Calculated properties

[hybrid DFT (HSE06)] Ge dangling bond (backed by three Si) with added OH near the interface of SiO2 on relaxed Si0.75Ge0.25(001), z = 0.6 Å into Si0.75Ge0.25, with z = 0 at interface 2 (remark: one site in one model): M_tot (spin) for charge state 0 = 0.00 μ_B
[HSE06-D3(BJ)//r2SCAN+rVV10] H-Si(100) surface (2×1, 1 H on each dimer atom), etch step (*Si)2(*SiH)SiH + F2(g) → (*Si)(*SiH)SiHF + *SiF (F2 breaking the Si-Si back bond; doped with P; P in place of a subsurface Si, two bonds from the site), 1.18 nm² slab model (remark: not checked against measurements; a state is metallic, and so sensitive to the k-mesh; its electronic state is in doubt): E(product) − E(separated reactants) at the best site found = -6.67 eV
[HSE06 on r2SCAN geometries] In-Ga-O in the amorphous phase (In:Ga at. ratio 1:5), O atom (bonded to 1 In and 2 Ga; 3.12 Å from the defect) at interstitial H (charge -1; as H on metal; nearest metals Ga at 1.5 Å, Ga at 2.3 Å, Ga at 2.9 Å, Ga at 3.3 Å and In at 3.4 Å) (remark: such values missed their lab check; a learned potential made the glass; usually not the lowest form at this charge): ¹⁷O NMR quadrupolar coupling parameter C_Q = 4.74 MHz
[hybrid DFT (HSE06)] an O vacancy with added Cl near the interface of orthorhombic Hf0.5Zr0.5O2(100) on amorphous Al2O3, 0.0 Å into the amorphous Al2O3 from interface 1 (remark: one site in one model): M_tot (spin) for charge state +3 = 0.00 μ_B, shortest interatomic distance from the Cl atom to a bonded neighbour, Al, charge state +3 = 2.276 Å, intrinsic atomic orbital charge, Cl atom, q = +3 = -0.07 e
[LAK on r2SCAN geometries] amorphous In2O3, O atom (bonded to 4 In at 2.08 to 2.38 Å), defect-free, quenched sample 5 (remark: such values missed their lab check; a learned potential made the glass): ¹⁷O NMR quadrupolar coupling parameter C_Q = 1.79 MHz
[r2SCAN+rVV10 with HSE06 band edges] α-Sb2Te3, lithium interstitial, dopant-favourable growth limit, μ_Li − μ_Li(elemental) = -1.66 eV (remark: an unsure finite-size correction; a lower state may be missing; not checked against measurements): formation energy at the VBM for charge state +1 = 0.34 eV, E_form (E_F at midgap) = 0.55 eV
[LAK on r2SCAN geometries] amorphous In-Ga-Zn-O (In:Ga:Zn = 2:3:1), O atom (bonded to 1 In, 1 Ga and 1 Zn; 2.56 Å from the defect) at interstitial H (charge +1; as a hydroxyl; nearest metals Zn at 2.5 Å, Ga at 2.6 Å, In at 2.6 Å, In at 2.7 Å and In at 2.7 Å) (remark: such values missed their lab check; a learned potential made the glass): ¹⁷O NMR quadrupolar coupling parameter C_Q = 4.74 MHz
[r2SCAN+rVV10] amorphous Si3N4 with 4.3 NH2 and 4.3 NH per nm², etch step (*N)2(*NH)Si(NH2) + HF(g) + NH3(g) → (*N)(*NH)SiF(NH2) + *NH + NH3(g) (HF breaking the Si-N back bond (to *N), with NH3 as the proton's relay), at the Si that starts bonded to N at 1.71, N at 1.71, N at 1.81 and N at 1.85 Å, whose 1.81 Å bond breaks, 1.16 nm² cell (remark: this method missed its lab check on barriers; a lower path may exist; a proton is already shared or passed in the adsorbed state; its edge-sharing tetrahedra may be unusually reactive; one patch of a glass that a learned potential made; one site of one small amorphous model; the surface is metastable, as it has a lower form): reaction barrier measured from the adsorbed initial state = 2.03 eV
[hybrid DFT (HSE06)] beta-Ga2O3, hydrogen interstitial adjacent to a lithium substitutional on gallium, charge 0, spin 1/2, on the Ga site with 4 O at a mean 1.84 Å, about C1 symmetry, nucleus: Ga with 4 O at 1.83 to 1.86 Å, 3.28 Å from the atom with the most spin: Voronoi spin population of the atom = -0.002 electrons, integrated s spin density inside the atomic PAW sphere = -0.001 electrons, site-projected net spin of p character (PAW sphere) = -0.002 electrons, integrated d spin density inside the atomic PAW sphere = 0.001 electrons
[hybrid DFT (HSE06)] Mg1 O1 (No. 225), sulfur substitutional on oxygen, charge +3, spin 1/2, about C1 symmetry, nucleus: O with 6 Mg at 2.09 to 2.18 Å, 3.14 Å from the atom with the most spin (remark: this charge is never the stable one): ¹⁷O principal hyperfine coupling constant (smallest in magnitude) = 1.86 MHz, ¹⁷O principal hyperfine coupling constant (middle by magnitude) = 2.07 MHz, ¹⁷O principal hyperfine coupling constant (largest in magnitude) = -7.38 MHz, core-polarisation term of the isotropic ¹⁷O HFCC = 2.50 MHz
[RPBE//rev-vdW-DF2] Cp adsorbed on Mo/Si-terminated tetragonal MoSi2(110) (remark: the same calculation in rev-vdW-DF2 missed its lab check): formation energy relative to CH4(g) and H2(g) = 6.64 eV
[ωB97M-V//r2SCAN+rVV10] otherwise H-covered 4H-SiC(0001) with bilayer steps, reaction GeH4(g) → GeH3* + H* (dissociative adsorption) at two neighbouring atoms of a step's edge (bare C and bare C), 2.62 nm² cell (remark: not checked against measurements): adsorption energy prior to reaction, negative for binding = -0.28 eV, reaction energy relative to the separated reactants = -4.13 eV
[hybrid DFT (HSE06)] wurtzite AlN, silicon substitutional on aluminum adjacent to a lithium substitutional on aluminum, charge state 0, total spin 1/2, approximate point group C1: net spin magnetization summed over all Al sites = 0.00 electrons, net spin magnetization summed over all Li sites = 0.02 electrons, net spin magnetization summed over all N sites = 0.98 electrons, net spin magnetization summed over all Si sites = 0.00 electrons
[DFT (r2SCAN)] defect complex of C_O and H near the interface of amorphous HfO2 on amorphous InGa3Zn2O8, within non-crystalline InGa3Zn2O8, 6.8 Å from interface no. 2 (remark: one site in one model; the passivant doesn't stay bonded at the defect; this method missed its lab check): d(O-H), q = +7 = 0.971 Å, harmonic O-H stretch frequency at charge +7 = 3664 cm⁻¹, anharmonic O-H stretch wavenumber, charge state +7 = 3481 cm⁻¹, harmonic O-D bond-stretching wavenumber, charge state q = +7 = 2667 cm⁻¹, anharmonic O-deuterium stretching vibrational frequency in the +7 charge state = 2570 cm⁻¹
[HSE06-D3(BJ)//r2SCAN+rVV10] HfF4(100) slab, ligand transfer F* + AlCl(CH3)2 → Cl* + AlF(CH3)2, which hands Cl to a top Hf atom (originally bonded to 6 F), A = 1.52 nm² per surface cell (remark: r2SCAN+rVV10 missed its lab check on barriers; a higher saddle may lie on the way; a lower path may exist; a more strongly bound state lies off this path): max_(i<j) (E_j − E_i) along the reaction path, including desorption = 1.74 eV
[ωB97M-V/SMD//B3LYP-D4] the second transition state in the aqueous cleavage of the Si-N bond of Si(OH)3-NHSi(OH)3 (a cluster model of silicon nitride) by water (helped by NH3), 3 further explicit waters, etchant at 1 mol/L, associative path; at this point: H transfer: Si-N WBO (bond to leaving group) = 0.50, q_IAO(central Si) = 1.84 e, q_IAO(leaving N) = -1.10 e